Calculated properties

rev-vdW-DF2 gives InGaTe2 [P-6m2, hexagonal] a mean atomic volume of 33.5 Å3/atom.
PBE+D3(BJ) predicts that InGaSe2 [P63mc, hexagonal] has a mean atomic volume of 26.9 Å3/atom.